LDA run on Nb6Zn7 in R-3m, -3% biaxial strain in the (0001) plane (remark: doubtful) finished: energy difference ΔE with respect to the unstrained lattice = 30.86 meV per atom
AM05 run on MgCr2S4 in Fd-3m, at 5 GPa finished: net magnetization = 0.9 μ_B/atom
r2SCAN run on PtCs2H6 in #225 finished: calculated VBM–CBM gap = 4.2 eV
LDA run on TiPS3 in #148 finished: DOS within ~0.2 eV of EF = 0.548 states/eV per atom, spin polarisation in the vicinity of the Fermi level = 10.91 %, max. atomic spin moment ms = 0.349 μB
PET-MAD-S 1.6 (machine-learned potential) run on Al2Ga4N3As3 in #156 finished: min. optical phonon freq. at Γ (imag. as negative) = 46.06 cm-1
CHGNet 0.3.0 (machine-learned potential) run on Ba4AlFeNb2O12 in Amm2, +4.5% uniaxial strain along [010], other dimensions held finished: energy difference ΔE with respect to the unstrained lattice = 17.20 meV per atom, uniaxial normal stress (compression negative) = 8.581 GPa
SevenNet-l3i5 (machine-learned potential) run on ordered AlP0.2As0.4Sb0.4 in #44 (remark: without LO-TO splitting) finished: highest Γ-point phonon frequency = 387 cm-1
PET-OMAD-S (machine-learned potential) run on Bi2O2S in I4/mmm (remark: doubtful: the cell is unstable against strain in DFT) finished: elastic modulus C44 = 1.86 GPa
PBEsol run on sinoite (Si2N2O), -4.5% biaxial strain in the (001) plane, other dimensions held finished: average distance from each atom to its closest neighbor = 1.658 Å, distance from oxygen to the closest atom in its first coordination shell = 1.622 Å, longest center-to-vertex distance in the O coordination polyhedron = 1.622 Å
PBEsol run on Cd2Pb3Se5 in #12, +2% biaxial strain in the (001) plane finished: calculated VBM–CBM gap = 0.3 eV
PBE run on Al3N2As in #156 finished: crystallographic density Dx = 3.662 g/cm^3, average distance from each atom to its closest neighbor = 1.998 Å, lattice constant a = 3.311 Å, lattice constant c = 8.779 Å, mean first-shell distance ⟨R⟩ for the Al site = 1.967 Å
PBEsol run on Cu4TiS4 in I-42m, at 20 GPa finished: (V − V0)/V0 = -13.74 %